DFT results

When a (110) slab of PtAg3Zn4 [P4/mmm, no. 123] (d_slab = 6.1 Å) is calculated with GGA-PBEsol (remark: doubtful), the density of states within about 0.2 eV of the Fermi energy is 0.472 states/eV per atom.

When a (11-20) slab of Ti6Ta2Mo [P-3, no. 147] (d_slab = 3.9 Å) is calculated with r²SCAN, the density of states within about 0.2 eV of the Fermi energy is 1.214 states/eV per atom.

When the (110) surface of MgNi2Ga [P4/mmm] (4.1 Å film) is calculated with GGA-PBEsol (remark: doubtful), the density of states within about 0.2 eV of the Fermi energy is 0.835 states/eV per atom.

When a (110) slab of FePt5 [P4/mmm, no. 123] (d_slab = 7.7 Å) is calculated with r²SCAN (remark: doubtful), the density of states within about 0.2 eV of the Fermi energy is 0.976 states/eV per atom.

When a (100) slab of LaPt2Zn4 [P42/mnm, no. 136] (d_slab = 11.3 Å) is calculated with WC (remark: doubtful), the density of states within about 0.2 eV of the Fermi energy is 0.574 states/eV per atom.

We ran vdW-DF3-opt1 on a (100) slab of Ta4Mo3 [C2/m, no. 12] (d_slab = 15.2 Å) and found that its density of states within about 0.2 eV of the Fermi energy is 0.802 states/eV per atom.

When a (110) slab of WMoSi2 [P4mm, no. 99] (d_slab = 6.7 Å) is calculated with optB86b-vdW (remark: doubtful), the density of states within about 0.2 eV of the Fermi energy is 0.591 states/eV per atom.

When a (101)-oriented slab of Mg3Zr4 (t_film ≈ 9 Å, surface ∥ parent {771}_cubic, outermost Mg → Cd) is calculated with GGA-PBEsol, the density of states within about 0.2 eV of the Fermi energy is 1.092 states/eV per atom.

We ran HSE12 on the (110) surface of HfPt2Au [P4/mmm] (12.2 Å film) and found that its density of states within about 0.2 eV of the Fermi energy is 0.261 states/eV per atom.

We ran GGA-PBEsol on BaPdP [P63/mmc] and found that its density of states within about 0.2 eV of the Fermi energy is 0.635 states/eV per atom, its polycrystalline shear modulus in the Voigt-Reuss-Hill approximation is 30.24 GPa, its Young's modulus (Voigt–Reuss–Hill average) is 80.13 GPa, its elastic constant C11 is 133.8 GPa, its elastic constant C12 is 82.24 GPa and its elastic constant C13 is 40.64 GPa.

When a (0001)-oriented slab of Au3Sb2 (roughly 8 Å in thickness, outermost Au sites occupied by Ni) is calculated with HSE, the density of states within about 0.2 eV of the Fermi energy is 0.590 states/eV per atom.

When a (100) slab of SrRu2GeAs [I4mm, no. 107] (d_slab = 6.3 Å) is calculated with r²SCAN, the density of states within about 0.2 eV of the Fermi energy is 0.847 states/eV per atom.

We ran HSE on the (110) surface of Mg5Hf3 [P4/mmm] (4.4 Å film) and found that its density of states within about 0.2 eV of the Fermi energy is 0.609 states/eV per atom.

When a (10-10) slab of Au2Cu3In [P-62m, no. 189] (d_slab = 12.7 Å) is calculated with r2SCAN+SOC (remark: doubtful: the cells may differ in a second way, such as a distortion that only some of them made, so their differences needn't come from the stated change), the density of states within about 0.2 eV of the Fermi energy is 0.297 states/eV per atom.

We ran BLYP on a (010) slab of LaZn2GaGe [Imm2, no. 44] (d_slab = 8.6 Å) (remark: doubtful) and found that its density of states within about 0.2 eV of the Fermi energy is 0.529 states/eV per atom.

We ran GAM on a (100) slab of SrPdAuSi2 [I-4m2, no. 119] (d_slab = 8.7 Å) and found that its density of states within about 0.2 eV of the Fermi energy is 0.556 states/eV per atom.